First-principles data

crystal, system, functional, remark, result
wurtzite GaN, "F-Li pair (FN–LiGa), charge +1, spin 1/2, about Cs symmetry, nucleus: N with 4 Ga at 1.94 to 1.95 Å, 3.0 Å from the atom with the most spin", DFT-HSE06, -, net p-electron spin within the atom's projector augmented-wave sphere 0.037 electrons
W diffusion in bulk fcc Ir, -, DFT-r2SCAN, this method missed its lab check, migration barrier of the W_Ir–V_Ir complex 3.29 eV